Formula, Space group, System, Theory, Quadrupole coupling eQVzz/h of ²⁵Mg [MHz], Net spin on the atom (in its Voronoi cell) [electrons]
MgO, Fm-3m, "N on O's site next to Ti on Mg's site, charge 0, spin 1/2, about C4v symmetry, nucleus: Mg with 5 O at 2.09 to 2.14 Å and 1 N at 2.12 Å, 2.91 Å from the atom with the most spin, mean of 4 alike", r2SCAN on HSE06 geometries, -5.60, 0.000